Simulation summary

Task: estimate the r2SCAN on r2SCAN+rVV10 geometries result for the reaction Al-N + HCl → Al-Cl + H-N of one molecule with one Al-N bond in amorphous Al3O3N network (scission of one typical 1.84 Å bond, first shell of attacked Al: 1 O + 3 N, of departing N: 4 Al, Al–N–Al angles involving this bond 102°, 107° and 118°) (remark: the same calculation in r2SCAN+rVV10 missed its lab check on reaction energies; a learned potential made the glass; other bonds change too; the search is unsure in glasses with a metal; the molecule falls apart with no barrier; the attacked bond doesn't fully break; includes a lasting rearrangement of the glass).
Answer: overall reaction energy from the free gas molecule and guest-free glass to the product (negative if downhill) 2.50 eV

Q: What does r2SCAN+rVV10//rev-vdW-DF2 give for Co(CO)3(ads) → Co(CO)2(ads) + CO(ads) on CoSi2(111) (Si termination, Co precoverage 2.7 nm⁻²) (surface cell area 1.12 nm²) (remark: this method puts whole depositions too far uphill; may include the slab's own magnetism; the program warned about an electronic state)?
A: The reaction energy relative to isolated adsorbed species, without coadsorbate interactions is -0.09 eV.

Task: estimate the ωB97M-V//r2SCAN+rVV10 result for the ligand transfer F* + SiBr4 → Br* + SiFBr3, which hands Br to a top Hf atom (originally bonded to 6 F) on HfF4(100) surface (1.52 nm² surface cell) (remark: not checked against measurements; the product has a lower form).
Answer: energy of reaction between the separated reactants and the separated products 0.07 eV and energy to desorb the gaseous product 0.87 eV

Task: estimate the rev-vdW-DF2 result for the reaction MoHCp2* → MoH(Cp)* + (Cp)* on Si-terminated Mo5Si3(110) (remark: this method puts whole depositions too far uphill).
Answer: reaction energy relative to isolated adsorbed species, without coadsorbate interactions -0.97 eV